First-principles data

Task: estimate the rev-vdW-DF2 result for a bilayer of WSiGeN4 (N-Ge-N-W-N-Si-N from the bottom) on WSiGeN4 (N-Si-N-W-N-Ge-N from the bottom) in AbBcBbA BcCaCcB stacking (sites lettered from the bottom, anions in capitals) (remark: not checked against measurements).
Answer: interlayer spacing between the facing atomic planes 2.901 Å, electrostatic potential step (vacuum above minus below) 81.2 mV, interlayer shear mode of rigid layers 14.0 cm-1, interlayer breathing mode of rigid layers 24.7 cm-1 and mean electrostatic potential at the upper layer's atoms minus the lower's 80.3 mV